First-principles data

H-passivated Ge(100)-(2×1), each dimer atom bonded to one H, reaction Ge-H* + Hf(NEtMe)4 → Ge-NEtMe* + HfH(NEtMe)3 (ligand's swap with surface hydrogen), 1.28 nm² supercell by rev-vdW-DF2//r2SCAN+rVV10 (remark: not checked against measurements) -> precursor-state adsorption energy before reaction (negative = bound) -0.76 eV, energy of reaction between isolated reactants and isolated products 0.75 eV, E_rxn with the gaseous product still adsorbed, relative to the separated reactants 0.00 eV, desorption energy of the gaseous product 0.76 eV
(101) face of α-cristobalite (SiO2) bearing 4.9 single silanols (≡Si–OH) per square nanometre, reaction O-AlCl2* + N2H4 → O-AlCl(NHNH2)* + HCl (co-reactant's ligand exchange; following O-H* + AlCl3 → O-AlCl2* + HCl; the grafted Al is bonded to one O and one OH of the surface), cell area 1.63 nm² by RPBE//r2SCAN+rVV10 (remark: not checked against measurements; includes a rearrangement of the surface) -> energy of adsorption of the unreacted species (exothermic taken as negative) -0.87 eV
bare Co(0001) facet, reaction BCl3 → BCl2* + Cl* (dissociative adsorption), 0.84 nm² supercell by RPBE//r2SCAN+rVV10 (remark: not checked against measurements) -> precursor-state adsorption energy before reaction (negative = bound) 0.06 eV, reaction energy from separated reactants to product -0.40 eV
clean Si(100) with a buckled-dimer p(2×2) reconstruction, reaction SiH2Cl2 → SiH2Cl* + Cl* (dissociative adsorption), cell area 1.18 nm² by r2SCAN+rVV10 (remark: not checked against measurements) -> energy of adsorption of the unreacted species (exothermic taken as negative) -0.47 eV, reaction energy ΔE (separated reactants → product) -2.35 eV, reaction energy from the separated reactants to the product, at the best site found -2.41 eV